Formula; Case; Method; Remark; Initial-state O 1s binding-energy shift (relative to its element's mean in the defect-free film) [eV]; Initial-state O 1s binding-energy shift (relative to the same atom without the defect) [eV]
In-Zn-O in the amorphous phase (In:Zn at. ratio 1:2); "O atom (bonded to 2 In and 2 Zn; 3.66 Å from the defect) at an O vacancy (charge +2; the missing O was bonded to 2 In and 2 Zn; nearest metals Zn at 1.9 Å, In at 1.9 Å, Zn at 2.0 Å, In at 2.5 Å and Zn at 3.0 Å)"; DFT-r2SCAN; "not checked against measurements; a learned potential made the glass; without the cell's charged background, about 0.2 eV higher per unit of positive charge; with the core hole its sign may differ"; 0.71; 0.32
amorphous oxide with a metal composition of In:Ga:Zn = 1:3:2; "O atom (bonded to 3 Ga and 1 Zn; 3.07 Å from the defect) at an O vacancy holding one H (charge +1; as H on metal; the missing O was bonded to 1 Ga and 3 Zn; nearest metals Zn at 1.9 Å, Zn at 1.9 Å, Ga at 2.4 Å, Zn at 3.0 Å and Ga at 3.4 Å)"; DFT-r2SCAN; "not checked against measurements; a learned potential made the glass; without the cell's charged background, about 0.2 eV higher per unit of positive charge; with the core hole its sign may differ"; 0.25; -0.02